crystal, system, functional, remark, result
"silanol-terminated SiO2(101) in the α-cristobalite structure, αOH = 4.9 OH/nm² (single silanols only)", "reaction O-InCl2* + Sb(SiMe3)3 → O-InCl(Sb(SiMe3)2)* + SiMe3Cl (ligand swap with a co-reactant; following O-H* + InCl3 → O-InCl2* + HCl; the grafted In is bonded to one O and one OH of the surface), A = 1.63 nm² per surface cell", transition-state theory on HSE06-D3(BJ)//r2SCAN+rVV10, not checked against measurements, common logarithm of the rate constant in s⁻¹ for the adsorbed reactant to cross the barrier at 100 °C -3.4; common logarithm of the rate constant in s⁻¹ for the adsorbed reactant to cross the barrier at 200 °C 0.0; common logarithm of the rate constant in s⁻¹ for the adsorbed reactant to cross the barrier at 300 °C 2.1; common logarithm of the rate constant in s⁻¹ for the adsorbed reactant to cross the barrier at 400 °C 3.7
(111)-oriented germanium in which every top surface atom carries one H atom, "etch step (*Ge)SiH(OH)2 → *GeH + Si(OH)2(g) (Si(OH)2 leaving), simulation cell of 1.25 nm²", transition-state theory on rev-vdW-DF2//r2SCAN+rVV10, r2SCAN+rVV10 missed its lab check on barriers; the group first parts from its back bond, "log (base 10) of the elementary rate constant for barrier crossing, in 1/s, at a temperature of 25 °C -18.0; log (base 10) of the elementary rate constant for barrier crossing, in 1/s, at a temperature of 250 °C -4.7; log (base 10) of the elementary rate constant for barrier crossing, in 1/s, at a temperature of 600 °C 2.5"
hydroxylated hexagonal La2O3(0001) with a surface OH concentration of 10.0 × 10¹⁴ cm⁻², "reaction O-H* + O-Zr(NEtMe)3* → (O)2Zr(NEtMe)2* + HNEtMe (later ligand exchange; following O-H* + Zr(NEtMe)4 → O-Zr(NEtMe)3* + HNEtMe; the grafted Zr is bonded to one O and one OH of the surface), A = 1.20 nm² per surface cell", transition-state theory on r2SCAN+rVV10, this method missed its lab check on barriers, log10 of k in 1/s for the activated step at a temperature of 100 °C 10.8; log10 of k in 1/s for the activated step at a temperature of 200 °C 11.2; log10 of k in 1/s for the activated step at a temperature of 300 °C 11.5; log10 of k in 1/s for the activated step at a temperature of 400 °C 11.7
hydroxylated monoclinic ZrO2 (001) with a bridging OH density of 7.5 nm⁻², "reaction O-AlMeCl* + H2O → O-AlCl(OH)* + CH4 (co-reactant's ligand exchange; following O-H* + AlMe2Cl → O-AlMeCl* + CH4; the grafted Al is bonded to two O and one OH of the surface), in-plane supercell area of 1.07 nm²", transition-state theory on r2SCAN+rVV10, this method missed its lab check on barriers; a higher saddle may lie on the way; the barrier may be largely the molecule's release from another site, lg(k/s⁻¹) for passage over the barrier from the adsorbed state at 400 °C 5.4
hydroxylated α-Al2O3(0001) surface bearing 15.3 bridging OH per nm², "reaction O-SiH(NMe2)2* + H2O → O-SiH(NMe2)(OH)* + HNMe2 (co-reactant's ligand exchange; following O-H* + SiH(NMe2)3 → O-SiH(NMe2)2* + HNMe2; the grafted Si is bonded to one O of the surface), in-plane supercell area of 1.37 nm²", transition-state theory on r2SCAN+rVV10, this method missed its lab check on barriers; a higher saddle may lie on the way, lg(k/s⁻¹) for passage over the barrier from the adsorbed state at 300 °C -4.6; lg(k/s⁻¹) for passage over the barrier from the adsorbed state at 400 °C -2.1
"amorphous Si2N2O with 1.7 NH2, 3.4 OH and 3.4 NH per nm²", "reaction NH2* + MeOH → OMe* + NH3 (surface group's replacement), in-plane supercell area of 1.18 nm²", transition-state theory on HSE06-D3(BJ)//r2SCAN+rVV10, "not checked against measurements; a more strongly bound state lies off this path; its edge-sharing tetrahedra may be unusually reactive; one patch of a glass that a learned potential made; the gas binds more strongly elsewhere, from where a barrier would be higher", lg(k/s⁻¹) for passage over the barrier from the adsorbed state at 100 °C -2.7; lg(k/s⁻¹) for passage over the barrier from the adsorbed state at 200 °C 0.5; lg(k/s⁻¹) for passage over the barrier from the adsorbed state at 300 °C 2.5; lg(k/s⁻¹) for passage over the barrier from the adsorbed state at 400 °C 4.0
H-terminated Si(111) except at the reaction site, "reaction Si3H8(g) → Si2H5* + SiH3* (dissociative adsorption) at two neighbouring top atoms (bare Si and bare Si), A = 1.15 nm² per surface cell", transition-state theory on rev-vdW-DF2//r2SCAN+rVV10, r2SCAN+rVV10 missed its lab check on barriers; a lower path may exist, common logarithm of the rate constant in s⁻¹ for the adsorbed reactant to cross the barrier at 800 °C 9.9; common logarithm of the rate constant in s⁻¹ for the adsorbed reactant to cross the barrier at 1000 °C 10.3
"NH2/NH-terminated β-Si3N4(0001) (6.0 and 6.0 nm⁻², respectively)", "reaction N-H* + SnMe(NMe2)3 → N-SnMe(NMe2)2* + HNMe2 (first ligand exchange), in-plane supercell area of 1.50 nm²", transition-state theory on r2SCAN+rVV10, this method missed its lab check on barriers, lg(k/s⁻¹) for passage over the barrier from the adsorbed state at 100 °C 2.7; lg(k/s⁻¹) for passage over the barrier from the adsorbed state at 200 °C 4.6; lg(k/s⁻¹) for passage over the barrier from the adsorbed state at 300 °C 5.9; lg(k/s⁻¹) for passage over the barrier from the adsorbed state at 400 °C 6.8
amorphous-state AlOF, "ligand transfer F* + SiCl(CH3)3 → Cl* + SiF(CH3)3, which hands Cl to a top Al atom (originally bonded to 4 F and 2 O), surface area of 1.39 nm² per cell", transition-state theory on r2SCAN+rVV10, this method missed its lab check on barriers; one site of one small amorphous model; the starting site has a lower form, "lg(k/s⁻¹) at 150 °C, reactant already adsorbed -0.3; lg(k/s⁻¹) at 250 °C, reactant already adsorbed 2.2; lg(k/s⁻¹) at 350 °C, reactant already adsorbed 3.9"
clean rutile SnO2(110) surface, "ligand transfer O* + COCl2 → O-COCl* + Cl*, which hands Cl to a top Sn atom (originally bonded to 5 O), surface area of 1.29 nm² per cell", transition-state theory on HSE06-D3(BJ)//r2SCAN+rVV10, not checked against measurements; sensitive to the slab's thickness, "log10 of the first-order rate constant for the step from the initial state, in s⁻¹, at 150 °C 9.6; log10 of the first-order rate constant for the step from the initial state, in s⁻¹, at 250 °C 10.0; log10 of the first-order rate constant for the step from the initial state, in s⁻¹, at 350 °C 10.3"
"Pt(111) surface, no adsorbates or surface termination groups", "reaction NMe2* → NMe* + CH3* (ligand's decomposition on a metal; following HNMe2 → NMe2* + H), A = 1.07 nm² per surface cell", transition-state theory on RPBE//r2SCAN+rVV10, not checked against measurements; its electronic state is in doubt, "lg(k/s⁻¹), path start → TS, at 100 °C -9.4; lg(k/s⁻¹), path start → TS, at 200 °C -4.6; lg(k/s⁻¹), path start → TS, at 300 °C -1.4; lg(k/s⁻¹), path start → TS, at 400 °C 0.8"
"Ge-terminated Si(001)-2×1, otherwise clean", "reaction SnH2* → SnH* + H* (decomposition of an adsorbed fragment; the group's H moves to a surface Ge atom that is bonded to its site) bridging neighbouring atoms of two dimers in one row (Ge and Ge), in-plane supercell area of 2.36 nm²", transition-state theory on r2SCAN+rVV10, this method missed its lab check on barriers; the reference surface relaxed to a lower form, decimal log of the per-second rate constant for surmounting the reaction barrier at 400 °C 9.0; decimal log of the per-second rate constant for surmounting the reaction barrier at 600 °C 9.8; decimal log of the per-second rate constant for surmounting the reaction barrier at 800 °C 10.4; decimal log of the per-second rate constant for surmounting the reaction barrier at 1000 °C 10.7
hydroxyl-covered β-Ga2O3(010) surface bearing 5.8 terminal and 5.8 bridging OH groups nm⁻², "reaction O-H* + O-Ga(NMe2)2* → (O)2Ga(NMe2)* + HNMe2 (later ligand exchange; following O-H* + Ga(NMe2)3 → O-Ga(NMe2)2* + HNMe2; the grafted Ga is bonded to one O and one OH of the surface), A = 1.37 nm² per surface cell", transition-state theory on HSE06-D3(BJ)//r2SCAN+rVV10, r2SCAN+rVV10 missed its lab check on barriers; other bonds change too; the products lie above the transition state, "lg(k/s⁻¹), intermediate → TS, at 100 °C 6.7; lg(k/s⁻¹), intermediate → TS, at 200 °C 8.0; lg(k/s⁻¹), intermediate → TS, at 300 °C 8.9; lg(k/s⁻¹), intermediate → TS, at 400 °C 9.5"
unmodified (10-10) surface of B4-type (wurtzite) ZnO, "ligand transfer O* + GeF4 → O-GeF3* + F*, which hands F to a top Zn atom (originally bonded to 3 O), surface area of 1.34 nm² per cell", transition-state theory on rev-vdW-DF2//r2SCAN+rVV10, not checked against measurements; a higher saddle may lie on the way; the saddle covers only a later part of the step, "lg(k/s⁻¹) at 150 °C, reactant already adsorbed 4.0; lg(k/s⁻¹) at 250 °C, reactant already adsorbed 5.5; lg(k/s⁻¹) at 350 °C, reactant already adsorbed 6.5"
clean AlAs(001)-c(4×4)β, "reaction PH2C(CH3)3(g) → PHC(CH3)3* + H* (dissociative adsorption) at the two atoms of one dimer (bare As and bare As), the dimer is the middle one of its block, 1.28 nm² cell", transition-state theory on rev-vdW-DF2//r2SCAN+rVV10, r2SCAN+rVV10 missed its lab check on barriers, lg(k/s⁻¹) for passage over the barrier from the adsorbed state at 400 °C 0.4; lg(k/s⁻¹) for passage over the barrier from the adsorbed state at 550 °C 2.7; lg(k/s⁻¹) for passage over the barrier from the adsorbed state at 700 °C 4.3
TiN(111) capped by a complete NH layer occupying the next N layer's sites, "reaction N-H* + SiH2(NEt2)2 → N-SiH2(NEt2)* + HNEt2 (first ligand exchange), A = 0.93 nm² per surface cell", transition-state theory on r2SCAN+rVV10, this method missed its lab check on barriers; a higher saddle may lie on the way; crowded by its periodic images; the products lie above the transition state, common logarithm of the rate constant in s⁻¹ for the adsorbed reactant to cross the barrier at 100 °C 0.0; common logarithm of the rate constant in s⁻¹ for the adsorbed reactant to cross the barrier at 200 °C 2.5; common logarithm of the rate constant in s⁻¹ for the adsorbed reactant to cross the barrier at 300 °C 4.1; common logarithm of the rate constant in s⁻¹ for the adsorbed reactant to cross the barrier at 400 °C 5.3
bare InSb(110) surface, "reaction GaCl3(g) → GaCl2* + Cl* (dissociative adsorption; GaCl2 goes to the Sb atom and Cl to the In atom) at two bonded surface atoms (bare In and bare Sb), A = 1.80 nm² per surface cell", transition-state theory on ωB97M-V//r2SCAN+rVV10, r2SCAN+rVV10 missed its lab check on barriers, common logarithm of the rate constant in s⁻¹ for the adsorbed reactant to cross the barrier at 300 °C 5.7; common logarithm of the rate constant in s⁻¹ for the adsorbed reactant to cross the barrier at 400 °C 6.8; common logarithm of the rate constant in s⁻¹ for the adsorbed reactant to cross the barrier at 500 °C 7.6
"4H-SiC(0001), with one OH on each top Si atom", "reaction O-H* + Si2Cl6 → O-Si(SiCl3)Cl2* + HCl (first ligand exchange; SiCl3 = trichlorosilyl), in-plane supercell area of 0.98 nm²", transition-state theory on r2SCAN+rVV10, this method missed its lab check on barriers; on the hexagonally stacked one of this polytype's two terraces, lg(k/s⁻¹) for passage over the barrier from the adsorbed state at 300 °C -4.0; lg(k/s⁻¹) for passage over the barrier from the adsorbed state at 400 °C -1.7
bare bixbyite Y2O3(111) surface, "ligand transfer O* + PCl3 → O-PCl2* + Cl*, which hands Cl to a top Y atom (originally bonded to 5 O), surface area of 1.94 nm² per cell", transition-state theory on rev-vdW-DF2//r2SCAN+rVV10, not checked against measurements; a barrierless path may exist; a lower path may exist; the ligand ends on another atom, "lg(k/s⁻¹) at 150 °C, reactant already adsorbed 11.3; lg(k/s⁻¹) at 250 °C, reactant already adsorbed 11.5; lg(k/s⁻¹) at 350 °C, reactant already adsorbed 11.7"
otherwise adsorbate-free InP(110) surface, "reaction CH3* + H* → CH4(g) (recombinative desorption) at two bonded surface atoms (In-CH3 and P-H), A = 1.47 nm² per surface cell", transition-state theory on RPBE//r2SCAN+rVV10, r2SCAN+rVV10 missed its lab check on barriers; a higher saddle may lie on the way, log10 of k in 1/s for the activated step at a temperature of 400 °C 0.5; log10 of k in 1/s for the activated step at a temperature of 550 °C 2.8; log10 of k in 1/s for the activated step at a temperature of 700 °C 4.4
otherwise adsorbate-free InN(10-10) surface, "reaction Ga(C2H5)3(g) + NH2* → NH(Ga(C2H5)2)* + C2H6(g) (exchange with a surface group; the two bonds swap partners) at a surface In atom, co-adsorbed H on an adjacent N, slab supercell with 1.61 nm² surface area per side", transition-state theory on HSE06-D3(BJ)//r2SCAN+rVV10, not checked against measurements; a higher saddle may lie on the way; other bonds change too; the surface rearranged as it relaxed, "lg(k/s⁻¹), intermediate → TS, at 400 °C -8.0; lg(k/s⁻¹), intermediate → TS, at 550 °C -4.1; lg(k/s⁻¹), intermediate → TS, at 700 °C -1.4"
bare Pd(111), "reaction H2O → OH* + H* (dissociative adsorption), 1.05 nm² cell", transition-state theory on r2SCAN+rVV10, this method missed its lab check on barriers; r2SCAN+rVV10's magnetism here may be an artefact, common logarithm of the rate constant in s⁻¹ for the adsorbed reactant to cross the barrier at 300 °C 3.0; common logarithm of the rate constant in s⁻¹ for the adsorbed reactant to cross the barrier at 400 °C 4.3
monoclinic-phase HfO2(-111) with no adsorbates, "reaction WCl5 → WCl4* + Cl* (dissociative adsorption), A = 1.31 nm² per surface cell", transition-state theory on r2SCAN+rVV10, this method missed its lab check on barriers, common logarithm of the rate constant in s⁻¹ for the adsorbed reactant to cross the barrier at 100 °C 6.9; common logarithm of the rate constant in s⁻¹ for the adsorbed reactant to cross the barrier at 200 °C 8.1; common logarithm of the rate constant in s⁻¹ for the adsorbed reactant to cross the barrier at 300 °C 8.8; common logarithm of the rate constant in s⁻¹ for the adsorbed reactant to cross the barrier at 400 °C 9.4
bare GaN(10-10) with an in-plane strain of +1.5%, "reaction NH3(g) → NH2* + H* (dissociative adsorption; NH2 goes to the Ga atom and H to the N atom) at two bonded surface atoms (bare Ga and bare N), A = 1.35 nm² per surface cell", transition-state theory on ωB97M-V//r2SCAN+rVV10, r2SCAN+rVV10 missed its lab check on barriers, common logarithm of the rate constant in s⁻¹ for the adsorbed reactant to cross the barrier at 700 °C 9.2; common logarithm of the rate constant in s⁻¹ for the adsorbed reactant to cross the barrier at 900 °C 9.9; common logarithm of the rate constant in s⁻¹ for the adsorbed reactant to cross the barrier at 1100 °C 10.4
H-terminated (110) face of diamond, "reaction H* + H* → H2(g) (recombinative desorption) at two bonded surface atoms (C-H and C-H), A = 1.07 nm² per surface cell", transition-state theory on rev-vdW-DF2//r2SCAN+rVV10, r2SCAN+rVV10 missed its lab check on barriers; a spin crossing wasn't calculated; its electronic state is in doubt; the saddle may be that of another motion, log10 of k in 1/s for the activated step at a temperature of 700 °C -5.0; log10 of k in 1/s for the activated step at a temperature of 900 °C -1.5; log10 of k in 1/s for the activated step at a temperature of 1100 °C 1.1
otherwise H-covered AlN(0001), "reaction B(C2H5)3(g) + NH2* → NH(B(C2H5)2)* + C2H6(g) (exchange with a surface group; the two bonds swap partners) at a surface Al atom, H on three top atoms in four, a neighbouring Al bears H, 1.00 nm² cell", transition-state theory on HSE06-D3(BJ)//r2SCAN+rVV10, not checked against measurements; the surface rearranged as it relaxed, lg(k/s⁻¹) for passage over the barrier from the adsorbed state at 1100 °C 8.2; lg(k/s⁻¹) for passage over the barrier from the adsorbed state at 1350 °C 9.0; lg(k/s⁻¹) for passage over the barrier from the adsorbed state at 1600 °C 9.6
bixbyite In2O3(111) with a bridging hydroxyl coverage of 3.4 OH/nm², "reaction OH* + NH3 → NH2* + H2O (surface group's replacement), A = 1.78 nm² per surface cell", transition-state theory on rev-vdW-DF2//r2SCAN+rVV10, not checked against measurements; the barrier may be largely the molecule's release from another site; the products lie above the transition state, common logarithm of the rate constant in s⁻¹ for the adsorbed reactant to cross the barrier at 400 °C 5.6
F-covered Ta(110) (7.3 F atoms per nm² on the terrace), "etch step *TaOF + *F → TaOF2(g) (the Ta is an adatom, and takes F from the terrace), surface area of 1.23 nm² per cell", transition-state theory on rev-vdW-DF2//r2SCAN+rVV10, not checked against measurements; a higher saddle may lie on the way; its electronic state is in doubt; the products lie above the transition state, "log10 of the rate constant of the barrier-crossing step at 25 °C, with k in s⁻¹ -0.8; log10 of the rate constant of the barrier-crossing step at 250 °C, with k in s⁻¹ 5.2; log10 of the rate constant of the barrier-crossing step at 600 °C, with k in s⁻¹ 8.4"
RuAl(110) at a terrace Cl density of 1.0 per nm², "etch step *Ru + *Cl → RuCl(g) (the Ru is an adatom, and takes Cl from the terrace), surface area of 1.00 nm² per cell", transition-state theory on r2SCAN+rVV10, not checked against measurements; r2SCAN+rVV10's magnetism here may be an artefact; the products lie above the transition state, "log10 of the rate constant of the barrier-crossing step at 25 °C, with k in s⁻¹ 7.7; log10 of the rate constant of the barrier-crossing step at 250 °C, with k in s⁻¹ 10.0; log10 of the rate constant of the barrier-crossing step at 600 °C, with k in s⁻¹ 11.2"
"Al(111) surface, no adsorbates or surface termination groups", "reaction OMe* → H2C=O* + H* (ligand's decomposition on a metal; following MeOH → OMe* + H), A = 1.10 nm² per surface cell", transition-state theory on r2SCAN+rVV10, -, log10 of k in 1/s for the activated step at a temperature of 100 °C -10.9; log10 of k in 1/s for the activated step at a temperature of 200 °C -6.0; log10 of k in 1/s for the activated step at a temperature of 300 °C -2.7; log10 of k in 1/s for the activated step at a temperature of 400 °C -0.5